Simulation summary

Li3NdAs2 [P-3m1] | r2SCAN | volume: 19 A^3/atom
Nb6AuBi [Cmcm] | r2SCAN | volume: 20 A^3/atom